We ran TASK on interstitial In near the interface of amorphous HfO2 on amorphous InGaZn4O7 (4.4 Å into the amorphous InGaZn4O7 from interface 1, bonded to 5 O at charge +3) (remark: one site in one model; shallow levels aren't counted; includes a wider rearrangement of the stack; the defect moves or rebonds away from this site) and found that its charge state stable throughout the band gap of amorphous InGaZn4O7 is 3 e.
When zinc substituting for aluminum near the interface of amorphous Al2O3 on amorphous InGaZn4O7 (interface 2, depth 0.1 Å into a-Al2O3, 4 oxygen neighbors) is calculated with DFT-r2SCAN (remark: one site in one model; shallow levels aren't counted), the charge state stable throughout the band gap of amorphous InGaZn4O7 is -1 e.